First-principles data

[PBEsol] γ-TiAl (P4/mmm): density of states within about 0.4 eV of the Fermi level = 0.878 states/eV per atom
[r2SCAN] GeSi₃C₃Sn (P3m1), Sb dopant on a Ge site, 1 in 4: density of states within about 0.4 eV of the Fermi level = 0.167 states/eV per atom